With r2SCAN, we obtain for interstitial N diffusion along the (101) twin boundary in C54-type TiSi2 (lattice parameters labelled so that a < b < c) (remark: not checked against measurements) a point-defect segregation energy from bulk TiSi2 (negative if exothermic) of -0.47 eV.